Task: estimate the HSE06 ΔSCF on r2SCAN geometries result for an O atom (neighbours Ga at 1.94 Å (which has 5 O), Zn at 2.06 Å (4 O), In at 2.25 Å (5 O), In at 2.31 Å (5 O); 2.73 Å from the defect) at an O vacancy holding one H (charge +1; as H on metal; the missing O was bonded to 3 In and 1 Zn; nearest metals Zn at 2.0 Å, In at 2.0 Å, In at 2.7 Å, In at 3.1 Å and Ga at 3.3 Å) in a-InGaZnO4 (cooling rate 3 K/ps) (remark: not checked against measurements; a learned potential made the glass; without the cell's charged background, about 0.2 eV higher per unit of positive charge).
Answer: core-electron binding energy shift ΔCEBE of O 1s from the O mean in the defect-free film 0.16 eV